Calculated properties

Crystal & Space group & Theory & Volume [Å³/atom] \\
\hline
LiAlSiGeO6 & P2 & PET-OMat-S (machine-learned potential) & 14.2 \\